DFT results

an O vacancy with added S near the interface of amorphous HfO2 on amorphous InGaZnO4, 0.0 Å into the amorphous HfO2 from interface 1
functional: HISS
remark: one site in one model; includes a wider rearrangement of the stack; not checked against measurements
detachment energy of sulfur as a free atom, with the charge state staying at +1: 4.55 eV
detachment energy of sulfur as a free atom, with the charge state staying at 0: 5.26 eV